Computed values

| Crystal | Symmetry | System | Functional | Result |
|---|---|---|---|---|
| Al2CuRh2 | P3m1, no. 156 | - | PBEsol | volume per atom 14.8 Å3/atom |
| zinc-blende BeS | F-43m, no. 216 | -1.5% uniaxial strain along [001] | r2SCAN | energy relative to the unstrained structure 1.320 meV atom⁻¹; axial stress under uniaxial loading (tensile positive) -1.876 GPa |